AM05 run on cubic perovskite strontium titanate (remark: doubtful) finished: hole mass (harmonic mean over directions) = 1.121 m_e
optB88-vdW run on Ga3PAs2 (P3m1), uniaxial [1-100] strain of -3% finished: hole mass (harmonic mean over directions) = 0.146 m_e
PBEsol run on Pb3ZrSn2O9 (Pmm2) (remark: doubtful) finished: hole mass (harmonic mean over directions) = 0.749 m_e
r2SCAN+D3(BJ) run on wurtzite aluminum phosphide, in the unit cell of GaP finished: hole mass (harmonic mean over directions) = 0.452 m_e